{"compound": "CuCl2 (001)", "system": "reaction Cu* + 2 Cl* + pyridine(g) → Cu vacancy + CuCl2(py)(g) (py = pyridine) at a top Cu atom (originally bonded to 4 Cl), cell area 1.67 nm²", "method": "HSE06-D3(BJ)//r2SCAN+rVV10", "remark": "not checked against measurements; a lower magnetic state may exist; its electronic state is in doubt", "overall energy of reaction per atom etched [eV]": 2.16}
{"compound": "the Σ3 (111)[1-10] symmetric tilt grain boundary in diamond-cubic C", "method": "HSE", "remark": "from thin grains and few k-points, so it can be tenths of an eV off", "calculated band gap E_g [eV]": 5.83, "highest occupied state energy referenced to the bulk valence-band maximum [eV]": 0.06, "lowest unoccupied state relative to the bulk CB minimum [eV]": 0.53}
{"compound": "gas-phase dissociation SiMe2(iPr)⁻ → SiMe(iPr)⁻ + CH3", "method": "ωB97M-V//ωB97X-D3(BJ)", "remark": "not checked against measurements", "energy change on dissociation at 0 K [eV]": 3.20}
{"compound": "amorphous InGaZnO4 of low density (5.53 g/cm³)", "system": "O atom (neighbours Ga at 1.84 Å (which has 4 O), Ga at 1.85 Å (4 O), Zn at 2.05 Å (5 O); 3.44 Å from the defect) at an O vacancy (charge 0; the missing O was bonded to 2 In and 1 Ga; nearest metals In at 1.5 Å, In at 2.0 Å, Ga at 2.9 Å, Ga at 3.2 Å and In at 3.2 Å), 1 eV broadening, energy scale calibrated to ZnO's measured peak", "method": "LAK with a full core hole on r2SCAN geometries", "remark": "not checked against measurements; a learned potential made the glass", "O K-edge absorption cross section at the 1st of 4 peaks [Mb]": 1.12, "X-ray absorption cross-section σ at the 2nd of 4 O K-edge peaks [Mb]": 0.82, "oxygen K-edge X-ray absorption cross section at peak 3 of 4 [Mb]": 0.56, "σ_peak (O K-edge, peak 4 of 4) [Mb]": 0.41}
{"compound": "Ru(0001)/a-Al2O3/Ru(0001)", "system": "model's 4 Al atoms bonded to three O and two Ru in the amorphous Al2O3 in a stack", "method": "PBEsol on r2SCAN geometries", "remark": "atoms' shifts narrowly missed their lab check; one small model of the interface; the stack has a lower, rebuilt form; the shift's zero is unsure by a few tenths of an eV; the frozen core made Al's shifts 12% off in test molecules", "mean Al 2p binding energy shift in the initial-state approximation, relative to the average binding energy in amorphous Al2O3 at 3–5.5 Å from the metal [eV]": 0.05, "minimum initial-state Al 2p core-level shift relative to the mean line in amorphous Al2O3 3 to 5.5 Å from the metal [eV]": -0.01, "highest Al 2p binding energy shift in the initial-state approximation, relative to the average binding energy in amorphous Al2O3 at 3–5.5 Å from the metal [eV]": 0.09}
{"compound": "monoclinic hafnium oxide", "space_group": "P21/c", "system": "Ti on the Hf site (Ti_Hf)", "method": "DD-RSH-CAM", "remark": "less sure for a partly filled d or f shell; this method missed its lab check", "acceptor ionization energy (0/1-) [eV]": 4.13, "E_CBM - E(0/1-) [eV]": 2.66, "E(1-/2-) - E_VBM [eV]": 6.03, "E_CBM - E(1-/2-) [eV]": 0.76}
{"compound": "lone chromium atom on a free-standing one-layer GaS membrane with one missing S atom in the top face", "method": "RPBE on r2SCAN+rVV10 geometries", "remark": "the same calculation in r2SCAN+rVV10 missed its lab check", "E_bind at the most favourable binding site, free-atom reference, positive when bound [eV]": 2.66, "penetration transition-state energy vs. free atom [eV]": 0.41, "energy change from an adatom on the pristine sheet to the most stable site [eV]": -2.15, "saddle-point energy for permeation through the sheet, relative to an adatom on the pristine sheet [eV]": 0.92}
{"compound": "diamond-cubic Ge", "space_group": "Fd-3m", "system": "Rh on Ge's site, net spin 0 μB at charge +1 and 1 μB at charge 0", "method": "HISS", "remark": "the carrier changes its orbital on the way; from an extrapolated curve; such barriers missed their lab check, and real ones can be far lower", "electron capture barrier E_b (classical, CCD, initial charge state q = +1) [eV]": 0.62, "hole capture barrier E_b (classical, CCD, initial charge state q = 0) [eV]": 0.07}